Formula  Space group  Case  Functional  Result  experiment
Zn2O(TeO3)  P2_13, #198  temperature: 300  r²SCAN  lattice thermal conductivity along c at 300 K by the Boltzmann equation in r2SCAN 1.44 W/(m K)  -
MgZn2As2  Ibca  -  r²SCAN  lattice thermal conductivity along c at 300 K by the Boltzmann equation in r2SCAN 1.50 W/(m K)  -
half-Heusler TiNiGe  F-43m  temperature: 300  r²SCAN  lattice thermal conductivity along c at 300 K by the Boltzmann equation in r2SCAN 26.09 W/(m K); rise in the lattice thermal conductivity in r2SCAN at 300 K with one isotope of each element 15.7 %  -
sphalerite-type CdTe  -  temperature: 300  r2SCAN+rVV10  lattice thermal conductivity along c at 300 K by the Boltzmann equation in r2SCAN 5.58 W/(m K)  thermal conductivity 6.2 W/(m K)
MgSc2S4  Fd-3m, #227  temperature: 300  r²SCAN  lattice thermal conductivity along c at 300 K by the Boltzmann equation in r2SCAN 10.31 W/(m K)  -
CsDyCdTe3  Cmcm, #63  temperature: 300  r2SCAN+rVV10  lattice thermal conductivity along c at 300 K by the Boltzmann equation in r2SCAN 1.12 W/(m K)  -
pretulite (ScPO4)  -  temperature: 300  r2SCAN+rVV10  lattice thermal conductivity along c at 300 K by the Boltzmann equation in r2SCAN 23.95 W/(m K)  -
BiTaNb2S6  P6_322, #182  temperature: 300  r²SCAN  lattice thermal conductivity along c at 300 K by the Boltzmann equation in r2SCAN 3.16 W/(m K)  -